Neutral V_Y in tetragonal CuGa4Pd3Y2 (P-4m2) (30-atom cell, from the pure elements) was studied in GGA-PBEsol, where its defect formation energy equals 3.89 eV. Neutral Ge_i in hexagonal AuBaGe (P63/mmc) (24-atom cell, from the pure elements) was studied in r²SCAN (remark: doubtful), where its defect formation energy equals 0.27 eV. Neutral Ga_Al in tetragonal ordered In0.25Ga0.25Al0.5P (I-42m) (40-atom cell, from the pure elements) was studied in HSE (remark: doubtful: it includes the strain energy of another functional's geometry), where its defect formation energy equals 0.46 eV. Neutral Rh_Sn in tetragonal LaNiRhSbSn (P4/nmm) (30-atom cell, from the pure elements) was studied in r²SCAN, where its defect formation energy equals 1.01 eV.